| Crystal | Functional | Calculated minimum vertical gap of the isolated monolayer minus its band gap [eV] | IP of the freestanding monolayer [eV] | Work function difference ΔΦ between the two faces of a free-standing layer [eV] | Calculated bandgap difference ΔE$_{g}$ (isolated layer minus bulk crystal) [eV] | 2D magnetization M$_{2D}$ of a freestanding layer [μB per nm²] |
|---|---|---|---|---|---|---|
| alpha-SeSn | optB86b-vdW | 0.05 | 4.47 | 0.00 | 0.45 | 0 |